Calculated properties

r2SCAN+U predicts that MnTaO₄ (P-1) (evaluated at temperature T = 300 K) has a cubic anharmonic force as a percentage of the harmonic force at classical thermal displacements of 14, a 4ph percentage of the scattering rate of heat-carrying modes of 4 and a 100 × κC/(κP + κC) of 4.
r2SCAN gives monticellite (CaMgSiO₄) a nearest-neighbour Si–O distance of 1.62 Å, a nearest-neighbour Mg–O distance of 2.08 Å and a nearest-neighbour Ca–O distance of 2.29 Å.
r2SCAN gives Co5FeS8 (F-43m) (remark: without LO-TO splitting) a highest phonon wavenumber at q = 0 (without LO–TO splitting) of 389 1/cm.
r2SCAN and PBEsol+U gives MnGa₂Se₄ (I-42m) a highest polar LO phonon frequency of 289 1/cm.
r2SCAN and r2SCAN+rVV10 gives Cu₂MoSe₄ (I-42m) (remark: signs depend on the cell's orientation) a linear electro-optic coefficient r41 of -4.37 pm/V and a linear electro-optic coefficient r63 of -3.04 pm/V.
r2SCAN with spin–orbit coupling predicts that holes in cubic Na₃Bi (remark: The undoped crystal's own electrons and holes change the coefficient by 10 μV/K or more up to 10¹⁹ per cm³ at 300 K, up to 10²⁰ at 600 K and up to 10²⁰ at 900 K, and the second set's often at heavier doping and lower temperature too. Those values, of which some even have their sign reversed, hang on the gap, and on giving electrons and holes the same relaxation time. r2SCAN can close a real gap. HSE06 gives these bands no gap) has a Seebeck coefficient S at T = 300 K and doping concentration 1e+18 cm⁻³ of -49 μV/K, a Seebeck coefficient S at T = 300 K and doping concentration 1e+19 cm⁻³ of 142 μV/K, a Seebeck coefficient S at T = 300 K and doping concentration 1e+20 cm⁻³ of 140 μV/K and a Seebeck coefficient S at T = 300 K and doping concentration 1e+21 cm⁻³ of 49 μV/K.
r2SCAN gives Sr(OH)Br (C2/m) an ω_max of 3793 1/cm, a highest Γ-point LO phonon wavenumber of 3793 1/cm, an arithmetic mean of the phonon frequencies of 532 1/cm, a Debye temperature θD from the average phonon frequency of 1020 K, a largest phonon band gap of 3142 1/cm and a zero-point energy (ZPE) of 98.8 meV/atom.
r2SCAN+U predicts that delafossite AgFeO₂ (R-3m) has an average phonon frequency of the Ag atoms of 119 1/cm, an average phonon frequency of the Fe atoms of 239 1/cm and an average phonon frequency of the O atoms of 433 1/cm.
r2SCAN gives Y₂MgGe₂ (P4/mbm) a maximum phonon energy of 32 meV.
r2SCAN+rVV10 and r2SCAN gives Sr₂BiGaS₅ (Cmc2₁) an average longitudinal optical (LO) phonon energy of 28 meV.
r2SCAN+rVV10 predicts that Cr₂Te₂BrCl (Pmm2) (evaluated at temperature T = 300 K) has a 50% thermal conductivity accumulation frequency at 100 nm grain size of 64 1/cm and a 90% thermal conductivity accumulation frequency at 100 nm grain size of 113 1/cm.
r2SCAN gives CuZnPtO₄ (Imma) (evaluated at temperature T = 300 K) a lattice thermal conductivity along the a axis of 25 W m⁻¹ K⁻¹, a κ_lat (b axis) of 41 W m⁻¹ K⁻¹ and a lattice part of the thermal conductivity along c of 23 W m⁻¹ K⁻¹.
r2SCAN+rVV10 predicts that Ba₄ZrSe₆ (R-3c) (evaluated at temperature T = 600 K) has a lattice thermal conductivity κL of an individual 100 nm crystallite along the a axis of 0.58 W m⁻¹ K⁻¹, an intragrain lattice thermal conductivity along b for a grain size of 100 nm of 0.58 W m⁻¹ K⁻¹ and an intragranular κ_lat along the c axis (grain size 100 nm) of 0.75 W m⁻¹ K⁻¹.
HSE06 gives RbBe₂B₂O₄(BO₃) (Pmn2₁) an optical permittivity ε_opt of 2.38, an index of refraction of 1.54, a double refraction of 0.064, a reflectivity below the band gap of 0.045 and a clamped-ion polarisability of 11.2 Å³ per formula unit.
HSE06 with spin–orbit coupling gives electrons in LaYCu₂O₄ (P-3m1) a Seebeck coefficient S at T = 900 K and doping concentration 1e+18 cm⁻³ of -726 μV/K, a Seebeck coefficient S at T = 900 K and doping concentration 1e+19 cm⁻³ of -528 μV/K, a Seebeck coefficient S at T = 900 K and doping concentration 1e+20 cm⁻³ of -331 μV/K and a Seebeck coefficient S at T = 900 K and doping concentration 1e+21 cm⁻³ of -144 μV/K.
r2SCAN+rVV10 predicts that Sr₃In₂As₄ (Pnnm) (evaluated at temperature T = 600 K) has a median group velocity of heat-carrying phonons along the direction of highest thermal conductivity of 1.8 km s⁻¹ and a τ_median of heat carriers along the axis of largest κ of 4.8 ps.
r2SCAN+rVV10 predicts that Ag₂P₂O₅F₂ (C2/c) (remark: without LO-TO splitting) has a highest phonon wavenumber at q = 0 (without LO–TO splitting) of 1229 1/cm.
r2SCAN predicts that La₂ScInO₆ (P2₁/c) (evaluated at temperature T = 600 K) has a frequency ω at which the normalized cumulative κL reaches 50% of 50 1/cm and a frequency ω at which the normalized cumulative κL reaches 90% of 160 1/cm.
HSE06 with spin–orbit coupling predicts that HgCd₂SeS₂ (Cmc2₁) has an undoped thermopower S at 900 K with relaxation time inversely proportional to the DOS of -738 μV/K.
r2SCAN with spin–orbit coupling predicts that holes in C₇H₇LaN₂O₈ (P-1) (remark: The holes are so heavy that they may hop rather than move in bands, which the calculation assumes) has a largest ratio of power factor to scattering time at 300 K of 1.2 ×10¹⁰ W/(m K² s), a largest ratio of power factor to scattering time at 600 K of 1.6 ×10¹⁰ W/(m K² s) and a largest ratio of power factor to scattering time at 900 K of 2.4 ×10¹⁰ W/(m K² s).
r2SCAN gives YbCl₂ (Pbca) an average on-site harmonic force constant for ytterbium of 78 N/m and an average on-site harmonic force constant for chlorine of 62 N/m.
r2SCAN gives Hf₂O(AsO₄)₂ (C2/m) a highest polar LO phonon frequency of 1023 1/cm.
r2SCAN+U gives NiMnTi₂O₆ (R3) a one-dimensional r.m.s. amplitude of vibration of nickel atoms at 0 K of 0.039 Å, a one-dimensional r.m.s. amplitude of vibration of manganese atoms at 0 K of 0.042 Å, a one-dimensional r.m.s. amplitude of vibration of titanium atoms at 0 K of 0.038 Å and a one-dimensional r.m.s. amplitude of vibration of oxygen atoms at 0 K of 0.053 Å.
HSE06 with spin–orbit coupling gives holes in Bi2Te2O7 (C2/m) a Seebeck coefficient S at T = 900 K and doping concentration 1e+18 cm⁻³ of 745 μV/K, a Seebeck coefficient S at T = 900 K and doping concentration 1e+19 cm⁻³ of 547 μV/K, a Seebeck coefficient S at T = 900 K and doping concentration 1e+20 cm⁻³ of 349 μV/K and a Seebeck coefficient S at T = 900 K and doping concentration 1e+21 cm⁻³ of 152 μV/K.